| Formula | Space group | System | Method | Remark | Result |
|---|---|---|---|---|---|
| the reaction CH3CH* → CH2CH* + H* on Si-terminated NbSi2(10-12) | - | - | optB88-vdW//rev-vdW-DF2 | the same calculation in rev-vdW-DF2 missed its lab check | E_a from the adsorbed reactant 0.66 eV |
| amorphous indium gallium oxide with an atomic In:Ga ratio of 1:2 | - | Ga atom (bonded to 4 O; to 5 O without the defect; 2.82 Å from the defect) at interstitial H (charge -1; as H on metal; nearest metals Ga at 1.5 Å, Ga at 2.2 Å, Ga at 2.8 Å, Ga at 3.1 Å and Ga at 3.7 Å) | LAK on r²SCAN geometries | such values missed their lab check; a learned potential made the glass; usually not the lowest form at this charge; includes a lasting rearrangement of the glass; the sign means little, as η is near 1 | nuclear quadrupole coupling constant C_Q of ⁷¹Ga 27.0 MHz |
| breaking of the Ge-Si bond in a cluster model of SiGe, Ge(OH)2F-SiH3, on reaction with HF in the aqueous phase | - | 3 further explicit waters, etchant at 1 mol/L, associative path | PBE0-D3(BJ)/SMD//B3LYP-D4 | this method missed its lab check | reactant-complex free energy at 25 °C, referenced to the free reactants 17.9 kJ/mol; relative Gibbs free energy of TS1 (Ge-F bond forming and 2 H transfers, 25 °C, separated reactants set to zero) 29.1 kJ/mol; Gibbs free energy of the intermediate (adduct) relative to the separated reactants at 25 °C 22.7 kJ/mol; ΔG‡ of the second TS (Ge–Si scission with H transfer, 25 °C) measured from the separated reactants 187.8 kJ/mol; ΔG(separated reactants → product complex) at 25 °C 17.4 kJ/mol |
| isolated system of one neutral neon atom and one neutral selenium atom | - | lowest electronic state found, relative to the separate atoms | scalar-relativistic ωB97M-V | not checked against measurements | pair interaction energy at an interatomic distance of 1.6 Å 4.295 eV; pair interaction energy at an interatomic distance of 1.8 Å 2.460 eV; pair interaction energy at an interatomic distance of 2 Å 1.588 eV; pair interaction energy at an interatomic distance of 2.2 Å 0.780 eV; pair interaction energy at an interatomic distance of 2.4 Å 0.369 eV; pair interaction energy at an interatomic distance of 2.6 Å 0.166 eV |
| Ge-Si bond breaking by HF2⁻(aq) in SiGe modeled as a GeH(SiH3)F-SiH3 cluster | - | 3 further explicit waters, etchant at 1 mol/L, associative path | ωB97M-V/SMD//B3LYP-D4 | this method missed its lab check | electronic energy ΔE of the prereaction complex referenced to the free reactants -33.9 kJ/mol; electronic energy of the Ge–F bond-forming first transition state with respect to the separated reactants -18.1 kJ/mol; electronic energy of adduct IM1 with respect to the separated reactants -43.1 kJ/mol; E_elec rel. to isolated reactants (2nd intermediate, bond broken, new group on centre) 88.8 kJ/mol; electronic energy of the third transition state relative to the separated reactants (Ge-F forms and 2 H transfers) 90.5 kJ/mol; electronic energy ΔE of the product complex referenced to the free reactants -67.7 kJ/mol |
| isolated system of one neutral vanadium atom and one neutral selenium atom | - | lowest electronic state found, spin-unrestricted | scalar-relativistic r²SCAN | - | excess of α over β electrons at an interatomic distance of 1.2 Å 5; excess of α over β electrons at an interatomic distance of 1.3 Å 3; excess of α over β electrons at an interatomic distance of 1.4 Å 3; excess of α over β electrons at an interatomic distance of 1.5 Å 3; excess of α over β electrons at an interatomic distance of 1.6 Å 3; excess of α over β electrons at an interatomic distance of 1.8 Å 3 |
| the reaction Ir(CH3)F5* → IrF5* + CH3* on Al/Ir-terminated IrAl(110) | - | - | harmonic transition-state theory on rev-vdW-DF2 | this method missed its lab check on barriers; only an estimate, as no saddle converged | 200 °C forward rate constant, log10(k/s⁻¹) 1.7; 300 °C forward rate constant, log10(k/s⁻¹) 3.6; 400 °C forward rate constant, log10(k/s⁻¹) 5.0; log10(k_rev/s⁻¹) at 300 °C, per site at unit coverages -7.3 |
| amorphous In-Ga-Zn oxide (In:Ga:Zn = 10:1:1) | - | O atom (bonded to 4 In; 3.52 Å from the defect) at an O vacancy (charge 0; the missing O was bonded to 4 In; nearest metals In at 1.9 Å, In at 2.1 Å, In at 2.3 Å, In at 2.3 Å and In at 3.4 Å) | r2SCAN | such values missed their lab check; a learned potential made the glass; the sign means little, as η is near 1 | C_Q(¹⁷O) 1.76 MHz; quadrupolar asymmetry 0.97 |
| adsorbate-free Cu (111) facet | - | Cl atom (in Cl3MoO; bonded to Mo, and to Cu of the surface) of reacted MoOCl4 (split into Cl3MoO (on Cu) and Cl (on Cu)), coverage 1.14 per nm² | PBEsol ΔSCF on r²SCAN+rVV10 geometries | not checked against measurements; other products may be lower | Cl 2p3/2 binding energy shift relative to Cl bonded to Mo in gas-phase MoOCl4 (work function of the adsorbate-free surface added) -2.43 eV |
| B2 ruthenium monoaluminide | - | Mg(Ru) center | RPBE | not checked against measurements | diagonal component of the isotropic elastic dipole tensor, P_11 = P_22 = P_33 (positive for lattice expansion) 7.5 eV |
| amorphous SiO2 with 4.1 OH per nm² | - | reaction O-H* + Ta(NtBu)(NMe2)3 → O-Ta(NHtBu)(NMe2)3* (Ta(NtBu)(NMe2)3 = (tert-butylimido)tris(dimethylamido)tantalum), 1.45 nm² cell | r²SCAN+rVV10 | not checked against measurements; one patch of a glass that a learned potential made; the reference surface relaxed to a lower form; the slab has a lower form | reaction energy with the products still adsorbed, referenced to the separated reactants -2.49 eV |
| breaking of the Ge-Si bond in a cluster model of SiGe, Ge(SiH3)(OH)2-SiH3, on reaction with HCl in the aqueous phase | - | 3 further explicit waters, etchant at 1 mol/L, its parts already together, direct path with no adduct | r²SCAN-D4/SMD//B3LYP-D4 | this method missed its lab check; the change with temperature is unreliable; ωB97M-V's barriers for Ge and SiGe are far above those from measured etch rates | log10(k_Eyring/s⁻¹) per bond at 80 °C with 1 mol/L pre-associated etchant -9.6 |
| one Al atom filling a single Ni vacancy 1.6 Å beneath the Ni/Si-terminated (010) facet of NiSi | - | axes b < a < c | rev-vdW-DF2 | this method missed its lab check on pure metals; metastable, as a structure with a displaced host atom lies lower | substitution energy of Al for Ni relative to solid Al and ferromagnetic bulk Ni 1.49 eV; E_seg (vs. equivalent site 5.0 Å deep, negative when this site is preferred) -0.49 eV |
| second intermediate in the aqueous cleavage of the Sn-O bond of Sn(OH)3-OSi(OH)3 (a cluster model of a silicate of Sn) by H2O2 (keeping its O-O bond) | - | 3 further explicit waters, etchant at 1 mol/L, a path on which the metal first binds the new group; at this point: with the bond whole and a new group other than water on the metal | B3LYP-D4/C-PCM | - | Sn–O(leaving group) distance 2.328 Å |
| the aqueous equilibrium [CuF3(H2O)]⁻ + F⁻ ⇌ [CuF4]²⁻ + H2O | - | - | ωB97M-V/SMD//B3LYP-D4 with no outer waters | this method missed its lab check; the method's mean absolute error on like measurements is 8.1 log units | log K for binding at 25 °C 6.9; standard reaction Gibbs energy at 25 °C -39.3 kJ/mol |
| TiO2 (rutile, P4₂/mnm, clean (110) surface) | - | ligand transfer O* + NbF5 → O-NbF4* + F*, which hands F to a top Ti atom (originally bonded to 5 O), 1.15 nm² cell | r²SCAN+rVV10 | not checked against measurements; a higher saddle may lie on the way; sensitive to the slab's thickness | forward activation barrier starting from the adsorbed reactant 0.04 eV; TS energy relative to separated reactants -2.04 eV; E_b,rev 0.08 eV; largest cumulative energy rise between any state and a later one on the reaction pathway 0.04 eV |
| elemental ruthenium | P63/mmc | suspended (0001)-oriented film, 2.35 nm in thickness,, 11 atomic layers | r2SCAN | this method missed its lab check on elements' work functions | WF 4.99 eV |
| adsorbed CH3CHCH on Al/Ni-terminated NiAl(110) | - | - | rev-vdW-DF2 | this method missed its lab check | E_f (vs. CH4(g), H2(g)) 2.81 eV |
| Ir(111) with adsorbed CHC(CF3)O | - | - | rev-vdW-DF2 | - | sum of net atomic Bader charges over the adsorbate -0.46 e; adsorbate-induced work function change, one adsorbate per 1.03 nm² 0.03 eV; highest harmonic vibrational frequency of the adsorbate 2991 cm^-1 |
| amorphous indium gallium oxide with an atomic In:Ga ratio of 2:1 | - | In atom (bonded to 6 O; 3.93 Å from the defect) at an O vacancy (charge +2; the missing O was bonded to 2 In and 2 Ga; nearest metals Ga at 2.2 Å, In at 2.6 Å, In at 2.7 Å, Ga at 2.7 Å and Ga at 3.4 Å) | r2SCAN | such values missed their lab check, which had only other elements; a learned potential made the glass | ¹¹⁵In NQCC (C_Q) 194 MHz; quadrupolar asymmetry 0.78 |
| bare W(110) | - | (cyclopentadienyl)tris(dimethylamido)hafnium adsorbed on a full inhibitor layer of iodoethane (bound by EtI → C2H4* + I* + ½ H2; 2.7 per nm²), 1.48 nm² cell, gas at 10 Pa | transition-state theory on rev-vdW-DF2//r²SCAN+rVV10 | not checked against measurements; with estimated vibrations | log10 of the equilibrium fractional coverage by the intact molecule at 250 °C, ignoring reactions -9.9 |
| [GeF4(OH)2]²⁻ dissolved in water | - | octahedral, singlet | B3LYP-D4/C-PCM with no outer waters | - | length of the O–H bond to the most positive H atom 0.968 Å; zero-point energy (ZPE) 91.3 kJ/mol; coordination number of the Ge center 6 |
| bare (110)-oriented Mo | - | band of the antisymmetric N-H stretch of NH2 bonded to two Mo (one mode per cell) at the reacting site after the step NH3 → NH2* + H* (NH3 dissociates at a bond to H), 1.1 nm² cell | r²SCAN+rVV10 | the product may have lower forms | mean bond distance of the stretching bonds 1.016 Å; interatomic force constant along the bond axis, from the Cartesian Hessian 39.7 eV/Å² |
| amorphous InGaZnO4 of low density (4.75 g/cm³) | - | O atom (bonded to 1 Ga and 2 Zn; 3.68 Å from the defect) at an O vacancy (charge 0; the missing O was bonded to 2 Ga and 1 Zn; nearest metals Ga at 2.1 Å, Ga at 2.4 Å, Zn at 2.6 Å, In at 3.6 Å and In at 3.6 Å) | HSE06 on r²SCAN geometries | such values missed their lab check; a learned potential made the glass | C_Q(¹⁷O) 5.02 MHz |